DFT results

When HCO adsorbed on Ru(10-15) precovered with 0.6 cymene per nm² (1.69 nm² cell, cymene: p-cymene) is calculated with rev-vdW-DF2 (remark: the search may have missed a lower arrangement of the layer), the d_min(C–Ru), adsorbate C to surface Ru is 2.08 Å, the d_min(H–Ru), adsorbate H to surface Ru is 1.88 Å, the d_min(O–Ru), adsorbate O to surface Ru is 2.17 Å, the d(C–H) in the adsorbate is 1.21 Å and the d(C–O) in the adsorbate is 1.37 Å.